YNiRh2Ga4 (No. 166) was studied in r2SCAN, where its width of hyperbolic range equals 0.00 eV and its mean interband ε2 from 800 to 2500 nm equals 39.

Ba2IrGa (No. 160) was studied in r2SCAN+rVV10, where its width of hyperbolic range equals 0.00 eV and its mean interband ε2 from 800 to 2500 nm equals 22.